Simulation summary

r2SCAN+rVV10 run on pristine tungsten (110) substrate, surface W atom (bonded to 10 W, and to C of the adsorbate; level with the adsorbate-free surface's top heavy atom; one of 2 alike) beside the adsorbed product of the step RuCp2 → Ru(C5H5)* + C5H5*, coverage 0.88 per nm² (remark: the product may have lower forms) finished: minimum W–W bond length = 2.64 Å, longest W–W bond length = 3.23 Å, bond length between surface W and adsorbate C = 2.38 Å